SevenNet-0 (machine-learned potential) gives Sr2Rh4NiP3 in P-4m2 (-1% biaxial strain in the (100) plane) an E_strain of 1.466 meV atom⁻¹ and an average in-plane normal stress (+ tensile, − compressive) of -1.429 GPa. SevenNet-0 (machine-learned potential) gives InCoSb in F-43m a formation energy per atom of -0.1 eV/atom. r²SCAN predicts that La3Ag3Bi4 in I-43d has a formation energy per atom of -0.8 eV/atom. mBEEF gives Pb4CdSe3Te2 in R-3m a calculated bandgap of 0.8 eV. rVV10 predicts that Sn2VMo2Se10 in P-3m1 has a magnetic moment of 0.1 μB per atom. rMS-RPBEl gives Rb2Ag2HfS4 in C222 a hole conductivity effective mass (directional harmonic mean) of 0.863 m_e. DFT-LDA gives Co2Pt in C2/m (spins ferromagnetic) (remark: doubtful: it includes the strain energy of another functional's geometry) a formation energy per atom of 0.0 eV/atom. HSE gives Pb3Hg2S5 in I4/mmm a volume per atom of 25 Å3/atom.